We ran RPBE on rescaled r2SCAN geometries on a free-standing 0.76 nm thick (100) film of Rh in Fm-3m (4 atomic layers, with 6.9 H atoms/nm² adsorbed in an ordered layer on the top face, 300 K, current along [001]) (remark: not checked against measurements; functionals differ widely on its moments) and found that its ballistic conductance per width is 19.0 G₀/nm, its ballistic conductance per cross-sectional area is 1.91 ×10¹⁵ S/m², its ratio to the bulk's ballistic conductance per area is 0.821, its ratio to the bulk's conductivity (at the same constant relaxation time) is 0.473 and its ratio to the clean film's ballistic conductance (along the same crystal direction) is 0.919.
When a freestanding 0.81 nm thick membrane with (111) surface orientation, made of rhodium silicide in P213 (12-atomic-layer slab, asymmetrically terminated, top ending in Rh and truncated 0.81 Å above the next Si layer, 300 K, J ∥ [1-21]) is calculated with r2SCAN (remark: not checked against measurements; very sensitive to the Fermi level), the ballistic conductance per width (Fermi level shifted by -0.2 eV) is 2.65 G₀/nm, the ballistic conductance per width (Fermi level shifted by -0.1 eV) is 3.79 G₀/nm, the ballistic conductance per width (Fermi level shifted by +0.1 eV) is 1.30 G₀/nm and the ballistic conductance per width (Fermi level shifted by +0.2 eV) is 0.0770 G₀/nm.